* AuCu2Al (space group #11): EAM (force field) bulk modulus 115 GPa
* Zr4Co (space group #72): MACE-MPA-0 (machine-learned potential) bulk modulus 98 GPa